Co1 Ge1 Pt1 Si1 (No. 4) | DFT (PBEsol) | lattice constant a 4.484 Å | lattice constant b 4.441 Å | lattice constant c 5.504 Å | density 10.78 g/cm³ | mean distance to the nearest neighbour 2.353 Å | β of the conventional cell 94.61 °
ordered Hf₀.₂₅Zr₀.₇₅S₀.₅SeTe₀.₅, sheet | PET-OMAD-S (machine-learned potential) | energy of formation -1.27 eV per atom
Au2 O4 Sr1 (No. 88), neutral Au interstitial (Auᵢ), 28-atom supercell | optB88-vdW (remark: doubtful: the moment doesn't fit the electron count, so bands are partly filled on this k-mesh) | net spin moment of the cell 0.787 μB | largest spin moment on one atom 0.109 μB
Al3 Ru2 (No. 139), (0 0 1) surface, 14.2 Å thick | DFT (PBE) (remark: doubtful: it includes the strain energy of another functional's geometry) | surface energy 1.31 J/m²
WC-type TaC, (112̄0) surface, 10.6 Å thick | DFT (PBEsol) | surface energy 2.85 J/m² [measured: TaC (phase not stated): mean surface energy = 1.29 J/m² (1373 K)]
Cd3ZnS4 (P3m1), Ga substituting for Zn, under -2.4% of biaxial strain in the (0001) plane (on the ordered crystal's own axes), 1 in 4 | DFT (LDA) | calculated gap between filled and empty levels 0.000 eV
ordered Hf₀.₅Ti₀.₅Ge₀.₅Si₁.₅ (No. 5), (1 0 0) surface, 6.4 Å thick | DFT (LDA) | density of states within about 0.2 eV of the Fermi level 0.574 states/eV per atom
Ge1 Ni1 Si1 Ti1 (No. 31), (1 0 0) surface, 3.8 Å thick | DFT (PBEsol) | work function 4.51 eV